Calculated properties

compound  symmetry  system  method  result
Ta3TiSi4  Pm-3m, No. 221  -  rSCAN  calculated band-gap energy 0.00 eV
TiReS4  P-6m2, No. 187  P = 6 GPa  PBEsol  DOS near EF (about ±0.2 eV) 0.798 states/eV per atom